First-principles data

With DFT-r2SCAN, we obtain for LiPdH (P4/mmm) an E_form of -0.42 eV/atom.